Simulation summary

r2SCAN gives the Ga2 Ge1 Mg1 N4 (110) surface [I-42m] (terminated by MgGeN2 over N, from the bulk band edges) an electron affinity of 2.93 eV.
r2SCAN+U predicts that the Na2 O8 P2 V1 (100) surface [P21/c] (terminated by O (out of NaO) over Na (out of NaO) and OP) has a tensile surface stress averaged over directions of 0.5 N/m.
r2SCAN+rVV10 predicts that Cu2 F8 Ti1 [C2/m] has a nearest neighbours (Cu–F) of 1.84 Å and a nearest neighbours (Ti–F) of 1.87 Å.
HSE06 gives the (010) facet of LiReO4 (lithium rhenate(VII)) [P-1] (terminated by a half-occupied layer of O over LiO (out of Li2ReO2), Re, O and O, from the bulk band edges) an ionization potential of 9.26 eV.
r2SCAN with HSE06 band edges predicts that As on S's site in ZnP2S6 [C2/c] (site 8f at 0.15 0.44 0.58) has an emission width at 300 K (electron capture at charge 0) of 0.38 eV.
r2SCAN+rVV10 with HSE06 band edges predicts that the F_O defect in β-plumbous oxide (growth conditions most conducive to defect formation) (remark: further charges may be stable) has a formation energy with Fermi level at valence band top (charge +1) of -1.80 eV and a formation energy with Fermi level at valence band top (charge -1) of 4.03 eV.
r2SCAN with HSE06 band edges predicts that the V_Mg defect in magnesite (magnesium carbonate) (remark: further charges may be stable) has an emission width at 300 K (electron capture at charge -1) of 0.93 eV.
r2SCAN+rVV10 with HSE06 band edges predicts that the Cr_Cd defect in Cd2 S1 Se1 [P3m1] (1b position, fractional coordinates 1/3, 2/3, 0.48) has a transition level above valence band (+2/+1) of 0.08 eV, a transition level below conduction band (+2/+1) of 1.66 eV, a transition level above valence band (+1/0) of 0.92 eV and a transition level below conduction band (+1/0) of 0.81 eV.
r2SCAN gives the Al1 O1 Sc3 (111) surface [Pm-3m] (terminated by a half-occupied layer of O over Sc3Al) an outer atoms move out from slab middle (O) of -0.31 Å.
r2SCAN+U predicts that the v_O× defect in vanadium(IV) oxide(M2) (Wyckoff position 4i (0.1, 0, 0.8), O-rich limit) has a defect formation energy of 3.17 eV.
r2SCAN+rVV10 predicts that the (010) surface of C4H3KN2O4 [C2/c] (ending in O over C, from the bulk band edges) has an electron affinity of 3.06 eV.
r2SCAN with HSE06 band edges gives the C_P defect in La1 O1 P1 Zn1 [P4/nmm] (growth conditions most conducive to defect formation) (remark: further charges may be stable) a formation energy with Fermi level at valence band top (charge 0) of 2.88 eV and a formation energy with Fermi level at valence band top (charge -1) of 3.35 eV.
r2SCAN gives the Ca4 N4 Zr1 (133) surface [P-1] (terminated by Ca4 N4 Zr1 over Ca4 N4 Zr1) a theoretical gap at face of 0.16 eV.
r2SCAN with HSE06 band edges gives the N_O defect in kyanite-type Al2GeO5 (2i Wyckoff site with reduced coordinates (0.25, 0.51, 0.73)) (remark: further charges may be stable) a zero phonon line (hole capture at charge -1) of 3.12 eV, a relaxation energy (hole capture at charge -1) of 1.15 eV, a mean phonon energy (hole capture at charge -1) of 74 meV, a lower bound on the Huang Rhys factor (hole capture at charge -1) of 15.6, a classical barrier to nonradiative capture (hole capture at charge -1) of 0.84 eV and an emission peak if radiative (hole capture at charge -1) of 1.96 eV.
r2SCAN+rVV10 predicts that the Ag2 S1 Te2 (100) surface [C2/m] (terminated by Te over Ag) has a work function of 4.30 eV.
r2SCAN gives a self-trapped electron polaron in Mg1 O5 Te2 [Pbcn] a trapping energy of 0.65 eV, a level below conduction band of 2.32 eV and a distortion energy of 1.67 eV.
r2SCAN predicts that the AuBe5-type LuCu5 (100) surface (terminated by a half-occupied layer of Cu over 2 Cu) has a surface energy of 1.60 J/m².
r2SCAN predicts that the (111) surface of MgZr3N [Pm-3m] (ending in N over MgZr3 and, on the other side, ending in MgZr3 over N) has a mean surface energy of 1.91 J/m² and a mean tensile surface stress averaged over directions of 0.1 N/m.
r2SCAN with HSE06 band edges gives the V_Al defect in Al1 Ga7 P8 [F-43m] (remark: further charges may be stable) a zero phonon line (electron capture at charge -1) of 1.21 eV, a relaxation energy (electron capture at charge -1) of 0.17 eV, a mean phonon energy (electron capture at charge -1) of 21 meV, a lower bound on the Huang Rhys factor (electron capture at charge -1) of 8.1, a classical barrier to nonradiative capture (electron capture at charge -1) of 1.53 eV and an emission peak if radiative (electron capture at charge -1) of 1.03 eV.
r2SCAN+rVV10 predicts that O15 P5 V1 [P21/m] has a layer net moment of 2 μB per formula unit, a layer thickness between outermost nuclei of 11.40 Å, a layer strain when freed of 0.0 %, a layer spacing in the crystal of 8.38 Å and a shortest contact between layers of 2.84 Å.
HSE06 predicts that the Ba3 Lu4 O9 (10-11) surface [R32] (terminated by 2 O over Ba, from the bulk band edges) has an electron affinity of 0.88 eV.
HSE06 gives Na_Zn–S_O in wurtzite zinc monoxide (remark: a level of Na_Zn may be missing; the host may rearrange around S_O(+2)) a binding energy (positive if they attract) (Na_Zn(-1) + S_O(+2) + 2 h⁺ → Na_Zn–S_O(+3)) of 3.12 eV and a binding energy (positive if they attract) (Na_Zn(-1) + S_O(+2) → Na_Zn–S_O(+1)) of 1.52 eV.
r2SCAN+U gives the orthorhombic gallium iron oxide (010) surface [Pna21] (terminated by O over a half-occupied layer of O and Fe) a moment within spheres of topmost atoms (Fe) of 3.70 μB.
HSE06 predicts that B on C's site next to Mg on C's site in C [Fd-3m] has a transition level above valence band (+1/0) of 1.32 eV, a transition level below conduction band (+1/0) of 3.99 eV, a transition level above valence band (0/-1) of 2.10 eV, a transition level below conduction band (0/-1) of 3.21 eV, a transition level above valence band (-1/-2) of 4.10 eV and a transition level below conduction band (-1/-2) of 1.21 eV.